DFT results

1. clean GaAs (111)B substrate with the (2×2) surface structure, neutral S atom on As's site, 1.66 nm² cell: r²SCAN+rVV10 (remark: this method missed its lab check) E_seg from atomic layer 5 to a 3-fold surface-layer site (negative if favourable) -0.53 eV